Calculated properties

monoclinic Al2O3(100) on top of IrO2(101); r2SCAN+rVV10 (remark: this method missed its lab check); film's static dielectric constant along the surface normal 8.13
YOF(0001) on top of 1L GaSe; r2SCAN+rVV10 (remark: this method missed its lab check); film's static dielectric constant along the surface normal 11.3
monoclinic Al2O3(100) on top of NiAl(110); r2SCAN+rVV10 (remark: this method missed its lab check); film's static dielectric constant along the surface normal 8.12